Simulation summary

We ran r²SCAN on Ba3Co(CN)3 in P63/m and found that its E_form is -0.73 eV per atom.